Task: estimate the HSE06 on r²SCAN geometries result for a Zn atom (neighbours O at 1.88, 1.90 and 1.93 Å; nearest metal Zn at 2.95 Å; 2.45 Å from the defect) at an O vacancy (charge +2; the missing O was bonded to 4 Zn; nearest metals Zn at 1.9 Å, Zn at 2.1 Å, Zn at 2.4 Å, Zn at 2.9 Å and Zn at 2.9 Å) in amorphous indium-zinc oxide (1:3 In:Zn) (remark: such values missed their lab check; a learned potential made the glass).
Answer: C_Q(⁶⁷Zn) 52.7 MHz and quadrupolar asymmetry parameter ηQ 0.36

Q: What does LAK on r²SCAN geometries give for a Zn atom (bonded to 5 O; to 4 O without the defect; 2.91 Å from the defect) at an O vacancy (charge +2; the missing O was bonded to 4 Zn; nearest metals Zn at 1.7 Å, Zn at 2.4 Å, Zn at 2.7 Å, Zn at 2.9 Å and In at 3.1 Å) in amorphous indium-zinc oxide (1:5 In:Zn) (remark: such values missed their lab check; a learned potential made the glass; includes a lasting rearrangement of the glass)?
A: The C_Q(⁶⁷Zn) is 14.7 MHz.

Q: What does DFT (r2SCAN) give for a Zn atom (with a share of the trapped electrons; neighbours O at 1.89, 1.97 and 2.18 Å; nearest metal Zn at 2.40 Å; 2.2 Å from the defect) at an O vacancy holding one H (charge -1; as H on metal; the missing O was bonded to 1 Ga and 3 Zn; nearest metals Zn at 1.6 Å, Zn at 2.2 Å, Zn at 2.2 Å, Ga at 2.3 Å and Zn at 3.3 Å) in amorphous Ga-Zn oxide (Ga:Zn = 1:5) (remark: such values missed their lab check; a learned potential made the glass; it may ionize in a larger cell; metals trap two of the electrons, and in HSE06 such forms are almost never as stable as charge +1)?
A: The C_Q(⁶⁷Zn) is 32.3 MHz and the quadrupolar asymmetry parameter ηQ is 0.58.

Task: estimate the HSE06 on r²SCAN geometries result for a Zn atom (bonded to 5 O at 2.03 to 2.25 Å) (the lower in coupling of 2 such) in amorphous indium-zinc oxide (2:1 In:Zn) (pristine structure from quench run 5) (remark: such values missed their lab check; a learned potential made the glass).
Answer: C_Q(⁶⁷Zn) 14.8 MHz

Task: estimate the LAK on r²SCAN geometries result for a Zn atom (neighbours O at 1.96, 2.03 and 2.03 Å; H at 1.68 Å; nearest metal Zn at 2.87 Å; 1.68 Å from the defect) at two interstitial H from a split H2 (charge 0; as one H on metal and a hydroxyl; the metals nearest to either H are Zn at 1.7 Å, Zn at 1.8 Å, In at 2.7 Å, Zn at 2.7 Å and Zn at 2.7 Å) in amorphous In-Ga-Zn-O (In:Ga:Zn = 5:1:6) (remark: such values missed their lab check; a learned potential made the glass).
Answer: C_Q(⁶⁷Zn) 14.2 MHz and quadrupolar asymmetry parameter ηQ 0.83

Q: What does LAK on r²SCAN geometries give for a Zn atom (bonded to 4 O and 1 H; to 4 O without the defect; 2.11 Å from the defect) at interstitial H (charge -1; as H on metal; nearest metals Ga at 1.5 Å, Zn at 2.1 Å, Ga at 2.7 Å, Zn at 2.9 Å and Ga at 3.1 Å) in amorphous Ga-Zn oxide (Ga:Zn = 1:1) (remark: such values missed their lab check; a learned potential made the glass; usually not the lowest form at this charge; includes a lasting rearrangement of the glass)?
A: The C_Q(⁶⁷Zn) is -24.2 MHz.

Q: What does HSE06 on r²SCAN geometries give for a Zn atom (bonded to 4 O; 3.92 Å from the defect) at interstitial H (charge -1; as H on metal; nearest metals Zn at 1.6 Å, Zn at 1.7 Å, Zn at 2.9 Å, Zn at 3.1 Å and Ga at 3.2 Å) in amorphous Ga-Zn oxide (Ga:Zn = 1:2) (remark: such values missed their lab check; a learned potential made the glass; usually not the lowest form at this charge)?
A: The C_Q(⁶⁷Zn) is 20.0 MHz.

Task: estimate the LAK on r²SCAN geometries result for a Zn atom (bonded to 4 O; 3.12 Å from the defect) at an O vacancy with two H 4.3 Å away (charge 0; as two H on metals; the missing O was bonded to 4 In; the metals nearest to the vacant site are In at 2.2 Å, In at 2.7 Å, In at 2.7 Å, In at 2.9 Å and Zn at 3.0 Å) in amorphous indium-zinc oxide (1:2 In:Zn) (remark: such values missed their lab check; a learned potential made the glass; includes a lasting rearrangement of the glass).
Answer: C_Q(⁶⁷Zn) 40.9 MHz

Q: What does LAK on r²SCAN geometries give for a Zn atom (bonded to 4 O; 3.86 Å from the defect) at interstitial H (charge -1; as H on metal; nearest metals Zn at 1.7 Å, Zn at 1.7 Å, Ga at 2.5 Å, Ga at 3.1 Å and Ga at 3.3 Å) in amorphous Ga-Zn oxide (Ga:Zn = 2:1) (remark: such values missed their lab check; a learned potential made the glass; usually not the lowest form at this charge; includes a lasting rearrangement of the glass; the sign means little, as η is near 1)?
A: The C_Q(⁶⁷Zn) is -10.5 MHz.